When the band of the antisymmetric C-H stretch of CH3 bonded to N (the lower in wavenumber of 2 such; 2 modes per cell) at the reacting site before the step (O)2Hf(NEtMe)2* + H2O → (O)2Hf(NEtMe)(OH)* + HNEtMe (earlier: Hf(NEtMe)4 binds at O-H and loses NEtMe as HNEtMe, then the grafted group loses NEtMe as HNEtMe to another O-H) on amorphous SiO₂ surface with 4.1 OH groups per nm² (1.5 nm² surface cell) is calculated with GGA-PBEsol (remark: one small patch, and a learned potential made the glass), the mean length of the stretching bonds is 1.110 Å.